Simulation summary

Within hybrid DFT (HSE06), CsKZn₂As₂(112̄0) surface (P3̄m1) (4.2 Å thick layer) is found to have a calculated minimum direct band gap of 1.834 eV.
BaLaPd₂Sb₂(112̄0) surface (P3̄m1) (9.1 Å thick layer) was studied in DFT (r2SCAN), where its surface energy γ equals 0.87 J/m².
CoRuPt₂Ni₃ (Imm2) was studied in PET-OMat-S (machine-learned potential), where its ΔEf equals 0.01 eV/atom.
A Ra dopant on a Rb site (RaRb) in RbTlS (R3m) (substitution level 1/12) was studied in DFT (PBEsol) (remark: doubtful: the moment doesn't fit the electron count, so bands are partly filled on this k-mesh), where its calculated largest gap near EF equals 1.449 eV and its calculated HOMO-LUMO gap equals 0.000 eV.
TaMn₂S₆ (C2/m) was studied in hybrid DFT (HSE06) (remark: doubtful: it includes the strain energy of another functional's geometry), where its ΔEf equals -0.74 eV/atom.
Within hybrid DFT (HSE06), the (100) surface of W3CrB4 (Imm2) (7.7 Å film) is found to have a workfunction of 4.57 eV.
PdAuAgIn(100) surface (I4̄m2) (8.3 Å thick layer) was studied in DFT (PBEsol), where its surface energy γ equals 1.15 J/m².
Se substituting for S (site 1 of 2) in Bi2S3O12 (C2/c) (1 in 6) was studied in DFT (r2SCAN), where its lattice parameter a equals 17.66 Å, its cell length b equals 6.813 Å, its c-axis length equals 8.391 Å, its avg. dopant–NN distance (4 neighbors) equals 1.648 Å and its per-atom volume change ΔV/V0 equals 1.995 %.
Within HISS+SOC, Ta₂VMo₃ (P4/mmm) is found to have an average DOS within approximately ±0.2 eV of the Fermi level of 0.586 states/eV per atom.
Within HSE06+D3(BJ), Bi substituting for Te (site 2 of 3) in Hf2NbS3Te3 (P3m1) (1 in 12) (remark: doubtful: it includes the strain energy of another functional's geometry) is found to have a substitution energy E_sub of 1.34 eV.
A neutral Ti-on-Al antisite (site 2 of 2) in Sc12TiAl3 (P4/mmm) (32-atom cell, from the pure elements) was studied in hybrid DFT (HSE06) (remark: doubtful: it includes the strain energy of another functional's geometry), where its E_f equals 1.87 eV.
A Sn dopant on a Fe site (SnFe) in FeAl (Pm3̄m) (substitution level 1/16) was studied in DFT (r2SCAN) (remark: doubtful: the cells may be in different spin or electronic states, so their differences needn't come from the stated change), where its substitution energy E_sub equals 0.40 eV.
Within r2SCAN+D3(BJ), a neutral In monovacancy (VIn) (site 3 of 4) in In₂TeSe (P3m1) (cell size N_atoms = 32) is found to have a calculated largest gap near EF of 0.497 eV and a calculated HOMO-LUMO gap of 0.000 eV.
Within DFT (r2SCAN), a neutral O monovacancy (VO) (next to 2 Cr and 1 Te) in MnCr₂TeO₈ (Cmmm) (cell size N_atoms = 24) (remark: not the ground state; doubtful: the average over energy may be far from the value at the Fermi level itself, and can even change the other way) is found to have a near-EF spin polarization of 93.81 %.
Ag₂GeO₃(100) surface (Cmc2₁) (9.7 Å thick layer) was studied in MS-PBEl, where its ionization potential (IP) equals 5.58 eV.
Within DFT (r2SCAN), a Hf dopant on a vanadium site (Hf_V) (site 2 of 3) in Ba₅V₅O₁₄ (P3̄m1) (substitution level 1/5) (remark: doubtful) is found to have an average DOS within approximately ±0.4 eV of the Fermi level of 0.293 states/eV per atom, a near-EF spin polarization of 20.85 %, a net μ_spin per cell of 3.172 μ_B and a max. atomic spin moment ms of 1.828 μ_B.
Ti6Mo2AlCo3 (Cmmm) was studied in PET-OMat-S (machine-learned potential), where its K0 equals 151 GPa.
A Re dopant on a Mo site (ReMo) in HfMoSb (I4/mmm) (doped with 25% rhenium) was studied in DFT (PBEsol), where its average DOS within approximately ±0.4 eV of the Fermi level equals 0.466 states/eV per atom.
CaCu₂GaGe(010) surface (Imm2) (12.2 Å thick layer) was studied in HSE03 (remark: doubtful: it includes the strain energy of another functional's geometry), where its surface energy γ equals 1.10 J/m².
An As dopant on a Ge site (AsGe) (9-fold site) in Sr₅Ge₃ (I4/mcm) (substitution level 1/12) was studied in N12, where its average DOS within approximately ±0.4 eV of the Fermi level equals 0.502 states/eV per atom.
MoPd₂(101̄1) surface (R3̄m) (11.9 Å thick layer) was studied in MEAM (force field), where its surface energy γ equals 1.85 J/m².
Within PBEsol+DMFT, a Ni dopant on a Ge site (NiGe) in FeGe₂ (I4/mcm) (substitution level 1/16) is found to have a largest long-lived d-shell local moment in the paramagnetic state of 1.022 μ_B and a largest instantaneous d-shell magnetic moment of 1.934 μ_B.
SnPb₂CdTe₄ (P2/m) was studied in PET-OMAD-S (machine-learned potential), where its Voigt–Reuss–Hill shear modulus equals 21.14 GPa, its polycrystalline Young's modulus (Hill) equals 54.67 GPa, its frequency of the highest optical mode at Γ in the computed cell equals 115.1 1/cm, its Pb₃CdTe₄–Sn₃CdTe₄ mixing energy (Cmmm endmembers as reference) equals -3.045 meV per atom, its νH equals 0.293 and its longitudinal wave speed cL in a polycrystal equals 3.058 km s⁻¹.
Sc2Ir6B (Fm-3m) was studied in HSE12s, where its average DOS within approximately ±0.2 eV of the Fermi level equals 0.325 states/eV per atom.